* second transition state of Zn-S bond breaking during aqueous etching of ZnS with H3PO4 (modeled by the Zn(OH)(H2O)2-SH cluster), 3 further explicit waters, etchant at 1 mol/L, a path on which the metal first binds the new group; at this point: Zn-S breaks: ωB97M-V/SMD//B3LYP-D4 Wiberg bond index of the Zn–S bond to the leaving group 0.05, central Zn atomic charge (IAO) 1.56 e, q_IAO(leaving S) -0.77 e